{"compound": "otherwise H-terminated InN(0001)", "system": "reaction H2(g) + C2H5* → H* + C2H6(g) (exchange with a surface group; the molecule's H atom bonds to the surface group's C atom, and the rest of the molecule stays on the surface) at a surface In atom, H on three top atoms in four, a neighbouring In bears H, 1.30 nm² cell", "method": "r2SCAN+rVV10", "Bader charge of reacting In (TS) [e]": 1.50, "Bader charge of reacting C (TS) [e]": -0.37}
{"compound": "clean InP(001)-(2×4) mixed-dimer reconstruction", "system": "reaction SbH3(g) → SbH2* + H* (dissociative adsorption; SbH2 goes to the In atom and H to the P atom) at the two atoms of one dimer (bare In and bare P), 2.77 nm² cell", "method": "r2SCAN+rVV10", "remark": "charges from the smooth valence density", "Bader partial charge q of the In reaction center in the transition state [e]": 0.49, "Bader partial charge q of the P reaction center in the transition state [e]": -0.63, "Bader partial charge q of the Sb reaction center in the transition state [e]": 0.43, "Bader partial charge q of the H reaction center in the transition state [e]": -0.07}